DFT results

compound; case; method; remark; result
the aqueous cleavage of the Si-O bond of Si(OH)3-OZr(OH)3 (a cluster model of a silicate of Zr) by OH⁻; 3 further explicit waters, etchant at 1 mol/L, associative path; r²SCAN-D4/SMD//B3LYP-D4; "this method missed its lab check; includes the metal's uptake of water; the metal may hold too few waters; forms with a further bridge, which can be much lower, were left out"; "free energy of the pre-reaction complex with respect to the isolated reactants at 25 °C -74.9 kJ mol⁻¹; free energy of the Si–O bond-forming transition state TS1 relative to the isolated reactants at 25 °C 5.1 kJ mol⁻¹; ΔG of the first intermediate (adduct) vs. separated reactants at 25 °C -5.2 kJ mol⁻¹; ΔG(IM2) relative to isolated reactants (adduct, T = 25 °C) -26.4 kJ mol⁻¹; ΔG(separated reactants → Si-O cleavage TS3) at 25 °C -14.5 kJ mol⁻¹; Gibbs free energy of the product complex relative to the separated reactants at 25 °C -55.5 kJ mol⁻¹"
aqueous cleavage of the Si-Si bond of SiH2(OH)-SiH2BH3⁻ (a cluster model of boron-doped silicon) by F⁻; 3 additional explicit water molecules, 1 M etchant, associative mechanism; r²SCAN-D4/SMD//B3LYP-D4; "this method missed its lab check; continuum solvation is poor at so high a charge"; "free energy of the pre-reaction complex with respect to the isolated reactants at 25 °C 22.3 kJ mol⁻¹; free energy of the Si–F bond-forming transition state TS1 relative to the isolated reactants at 25 °C 65.2 kJ mol⁻¹; free energy of the adduct intermediate relative to the isolated reactants at 25 °C 53.7 kJ mol⁻¹; Gibbs free energy of TS2 (Si–Si cleavage with 2 H transfers) relative to the separated reactants at 25 °C 115.2 kJ mol⁻¹; Gibbs free energy of the product complex relative to the separated reactants at 25 °C -65.7 kJ mol⁻¹"